Calculated properties

Ta2Co3Ni (R-3m), (11-23) surface
functional: r2SCAN
surface energy: 2.81 J/m²

YCoMnO5 (No. 2)
functional: r²SCAN+U
energy of formation: -2.35 eV per atom